Simulation summary

crystal	symmetry	system	functional	remark	result
orthorhombic Co₂CuAgAl₄	C222, orthorhombic	-	DFT (r2SCAN)	-	average volume per atom 13 Å³/atom
monoclinic Sc₃AsTe (100)	P2₁/m, monoclinic	slab thickness = 12.8 Å	DFT (LDA)	doubtful: it includes the strain energy of another functional's geometry	specific surface energy 1.1 J/m^2
monoclinic SnGeSe₄	C2/c, monoclinic	two-dimensional crystal, 1-layer-thick film	N12	-	calculated smallest valence-to-conduction band gap at the same k-point 0.571 eV
triclinic TaMoCo₃Al₇	P1, triclinic	Pb-for-Al substitution (next to 10 Al, 1 Mo and 1 Ta), site fraction 1/21	MS-PBEl	-	average DOS within approximately ±0.4 eV of the Fermi level 0.660 states/eV per atom
BeZnSn2As4	I-42m	-	DFT-PBEsol	without LO-TO splitting	top zone-centre optical mode 500 cm^-1
monoclinic ScPb₂BiO₆	P2₁/c, monoclinic	-	DFT-PBEsol	-	average volume per atom 14 Å³/atom
rhombohedral MgIn₂VO₆	R3, rhombohedral	neutral vanadium vacancy, supercell of 40 atoms	DFT (r2SCAN)	-	average DOS within approximately ±0.4 eV of the Fermi level 0.257 states/eV per atom; spin polarization near the Fermi level -43.46 %; M_tot per cell 1 Bohr magnetons; largest local magnetic moment (spin contribution) 0.221 Bohr magnetons
tetragonal AgCuZnSiTe₄	I-4, tetragonal	Ga-for-Si substitution, site fraction 1/4	DFT-PBEsol	-	substitution energy E_sub -0.7 eV
monoclinic In₂GaAlS₆ (010)	C2/c, monoclinic	slab thickness = 7.8 Å	DFT-PBEsol	-	IP 6.0 eV
L12 TiIr₃	Pm-3m, cubic	W-for-Ti substitution, site fraction 1/8	DFT (r2SCAN)	-	average DOS within approximately ±0.4 eV of the Fermi level 0.621 states/eV per atom
monoclinic Ba₂CaIn₂Sb₄	C2/m, monoclinic	-	rev-vdW-DF2	-	average DOS within approximately ±0.2 eV of the Fermi level 0.201 states/eV per atom
monoclinic La₃Ag₅Zn₆	C2/m, monoclinic	neutral Zn vacancy (8-fold site), supercell of 28 atoms	DFT (r2SCAN)	-	average DOS within approximately ±0.4 eV of the Fermi level 0.592 states/eV per atom